Compound	Space group	System	Method	Remark	Result	experiment
tungsten ruthenium silicide WRu3Si4	#146	-	SevenNet-l3i5 (machine-learned potential)	without LO-TO splitting	highest optical phonon frequency at Γ 414 cm^-1	-
ordered RbZnAs0.5Sb0.5	#187	-	PET-OMat-S (machine-learned potential)	-	Hill shear modulus 18.22 GPa; E_Hill 43.98 GPa; c11 73.77 GPa; c12 17.91 GPa; c13 6.98 GPa; c33 33.81 GPa	-
WNiPd3	Cm	-	SevenNet-0 (machine-learned potential)	-	Hill shear modulus 43.24 GPa; E_Hill 120.9 GPa; max. Γ phonon freq. (computed cell) 204.4 cm^-1; ΔE_mix vs. I4/m WPd4 and I4/m WNi4 36.71 meV per atom; Poisson's ratio from the Hill-averaged bulk and shear moduli 0.399; polycrystalline longitudinal elastic wave velocity vl 4.445 km s⁻¹	-
Sn2BiSbS5	#160	-	rVV10	-	compression modulus 37 GPa	-
sodium ozonide	#4	-	DFT (PBEsol)	-	lowest zone-center optical phonon frequency (negative if imaginary) 72.01 cm^-1	-
ordered Mg0.25Cd0.25Zn0.5O	#160	-	DFT (PBEsol)	-	calculated direct band gap 0.508 eV	-
Mg-Ca-Pt-Al compound MgCaPt2Al2	#164	-	MACE-MPA-0 (machine-learned potential)	-	c44 28.87 GPa; Poisson's ratio from the Hill-averaged bulk and shear moduli 0.283; polycrystalline longitudinal elastic wave velocity vl 3.901 km s⁻¹; isotropic aggregate VS 2.146 km s⁻¹; Debye temperature (elastic) 265.0 K	-
Sm2Rh6BC	#225	-	DFT (PBEsol)	-	crystallographic density Dx 10.81 g/cm^3; mean nearest-neighbor separation 2.239 Å; a-axis length 8.330 Å; average bond length from C to its 6 closest atoms 2.055 Å; average bond length from B to its 6 closest atoms 2.110 Å	-
ordered Ta0.75Nb0.25AsS	#6	-	r2SCAN meta-GGA	-	average volume per atom 17.9 Å^3/atom	-
ordered In0.5Ga0.5O	#156	-	HSE06+D3(BJ)	-	calculated direct band gap 1.303 eV	-
CdBe3S2Te2	#6	-	AM05+U	-	hole effective mass (harmonic mean over directions) 0.320 mₑ	-
Ti-Au-In compound TiAuIn2	#123	[001] axis strained uniaxially by -1.2%	WC	-	N(E) within ~0.2 eV of EF 0.541 states/eV per atom; avg. Fermi velocity vF 4.321 10⁵ m/s	-
ordered Ti1.5Hf0.5AlC	#156	-	HSE06 hybrid DFT	-	enthalpy of formation -0.81 eV atom⁻¹	-
Li-Ag-Cu compound Li5AgCu4	#65	[100] axis strained uniaxially by -2.25%	mBEEF	-	N(E) within ~0.2 eV of EF 0.295 states/eV per atom	-
ZrNb2Mo	P4/mmm	-	HSE06 hybrid DFT	-	c13 105.8 GPa; c33 230.1 GPa; c44 44.18 GPa; Poisson's ratio from the Hill-averaged bulk and shear moduli 0.344; polycrystalline longitudinal elastic wave velocity vl 5.266 km s⁻¹; isotropic aggregate VS 2.565 km s⁻¹	-
strontium palladium telluride SrPdTe	#187	-	r2SCAN meta-GGA	-	calculated band-gap energy 0.00 eV	-
KLa2RuO6	C2/m	-	HSE06 hybrid DFT	not the ground state	crystallographic density Dx 5.641 g/cm^3; mean nearest-neighbor separation 2.085 Å; a-axis length 10.20 Å; unit-cell edge length b 5.778 Å; cell parameter along the c axis 5.869 Å; β angle of the conventional unit cell 118.9 degrees	-
Cs3KH4O4	P1	-	DFT (PBEsol)	-	calculated band-gap energy 3.75 eV	-
Cd5Mn3Se4Te4	#160	-	HSE06 hybrid DFT	not the ground state	magnetic moment 0.94 μB/atom	-
Ta-In compound Ta3In	#223	-	MACE-MPA-0 (machine-learned potential)	-	polycrystalline longitudinal elastic wave velocity vl 3.350 km s⁻¹; isotropic aggregate VS 1.517 km s⁻¹; Debye temperature (elastic) 192.2 K	-
Zr2N2O	#139	-	DFT (PBEsol)	-	compression modulus 157 GPa	-
rubidium zirconium iodide Rb2ZrI6	#225	-	HSE06 hybrid DFT	-	calculated direct band gap 2.723 eV	-
CsRb2K2H5	C2/m	-	DFT (PBEsol)	-	lowest zone-center optical phonon frequency (negative if imaginary) 46.05 cm^-1	-
PbSc2GeO6	R3	-	MACE-MPA-0 (machine-learned potential)	-	enthalpy of formation -2.55 eV atom⁻¹	-
H5NF2	#44	-	RPA@r²SCAN	-	enthalpy of formation -1.05 eV atom⁻¹	H5NF2 (solid, Pmna): formation enthalpy -191.9 kcal/mol (single crystal, 298 K)
Hf3TiIn	Imm2	+3% uniaxial strain along [100], other dimensions held	MACE-MPA-0 (machine-learned potential)	without LO-TO splitting	highest optical phonon frequency at Γ 159 cm^-1	-
CdInGaTe2S2	#1	-	r2SCAN meta-GGA	-	average electron effective mass 0.17 mₑ	-
zinc metasilicate	#167	-	r2SCAN meta-GGA	-	hole effective mass (harmonic mean over directions) 1.674 mₑ	-
calcium zirconium tin oxide CaZrSn2O7	#5	-	DFT (PBEsol)	-	average electron effective mass 0.47 mₑ	-
Ag2ZnCl4	I-42m	-	HISS+SOC	-	Debye temperature (elastic) 109.2 K	-
rubidium tellurate	#121	-	r2SCAN meta-GGA	-	lowest zone-center optical phonon frequency (negative if imaginary) 44.90 cm^-1; mean clamped-ion dielectric constant 2.011; directionally averaged long-wavelength refractive index 1.418; optical anisotropy Δn (ne − no) -0.007	-
Ge4SSe3	R-3m	-	DFT (PBEsol)	-	lowest zone-center optical phonon frequency (negative if imaginary) -81.54 cm^-1	-